First-principles data

At the HSE level, a neutral Nb vacancy in AlNbO4 in F-43m (24-atom cell) shows a net μ_spin per cell of 5 Bohr magnetons.
According to LDA, the point defect Mn_Ga in hexagonal YGaO3 in #185 (sublattice concentration 1/6) has a net μ_spin per cell of 4 Bohr magnetons and a maximum site-projected spin moment of 3.803 Bohr magnetons.
According to r²SCAN, the point defect Ca_Ni in Ni2SiO4 in #227 (sublattice concentration 1/16) has a net μ_spin per cell of 30 Bohr magnetons and a maximum site-projected spin moment of 1.685 Bohr magnetons.
At the HLE17 level, In substituting for Pb in Pb2Bi2Se5 in P-3m1 (1 in 8) shows a net μ_spin per cell of 0.987 Bohr magnetons and a maximum site-projected spin moment of 0.225 Bohr magnetons.